Compound  System  Theory  Remark  Result
aqueous cleavage of the Si-O bond of SiH(SiH3)2-OH (a cluster model of silicon) by F⁻  3 additional explicit H₂O, etchant at 1 mol L⁻¹, associative reaction path  ωB97M-V/SMD//B3LYP-D4  this method missed its lab check; the change with temperature is unreliable  Gibbs energy barrier at 80 °C (largest rise from the reactants or any minimum reached first) 94.7 kJ/mol; log10 of the Eyring rate per bond in s⁻¹ (80 °C, 1 mol/L of etchant) -1.1
beta-Si3N4 (0001) with 6.0 OH and 6.0 NH groups per nm²  (dimethylamino)trimethylsilane adsorbed, at a gas pressure of 10 Pa, in a 1.50 nm² simulation cell  transition-state theory on r2SCAN+rVV10  not checked against measurements; the slab has a lower form  log10 of the equilibrium fractional coverage by the intact molecule, ignoring reactions (250 °C) -5.0
atomic carbon adsorbed on the silicon-terminated (011) surface of PtSi  axes b < a < c, 1.3 C atoms/nm², most stable site  rev-vdW-DF2  -  height of C above the clean surface's top atoms 0.58 Å; distance from C to the nearest Si 1.82 Å; Bader charge of C -1.59 e
SiO2(101) surface (α-cristobalite) bearing 4.9 OH/nm² as single silanols  reaction O-H* + ZrCp(NMe2)3 → O-Zr(C5H5)(NMe2)2* + HNMe2 (first ligand exchange), A = 1.63 nm² per surface cell  r2SCAN+rVV10  the saddle covers only a later part of the step  zero-point correction to the activation barrier (from the start of the path) 0.01 eV; zero-point correction to the transition-state energy (relative to the separated reactants) 0.10 eV